First-principles data

With r²SCAN+rVV10, we obtain for a single Ni adatom on monolayer WS₂ a nearest S neighbor distance at the minimum-energy binding site of 2.10 Å, a h_ad at the global-minimum site (zero at the clean surface's outermost atom) of 0.95 Å, a Bader charge at the most stable site of 0.38 e and a magnitude of the Hirshfeld atomic spin population N↑ − N↓ of the adatom at the minimum-energy site of 0.00 Bohr magnetons.
Calculations on the Pd adatom on single-layer 1T-SnS₂ with r²SCAN+rVV10 yield a nearest-neighbor S distance at the saddle point of the minimum-barrier hop of 2.33 Å, a Δz from the clean surface's topmost atom, at the saddle point of the hop with the lowest activation energy of 1.04 Å, an atoms-in-molecules (AIM) charge at the saddle point of the minimum-barrier hop of 0.17 e and a magnitude of the adatom's Hirshfeld spin moment at the transition state of the lowest-barrier hop of 0.00 Bohr magnetons.